Computed values

rMS-RPBEl predicts that cubic perovskite BaNbO$_3$ (space group Pm$\bar{3}$m) has a DOS within ~0.2 eV of E$_F$ of 0.253 states/eV per atom.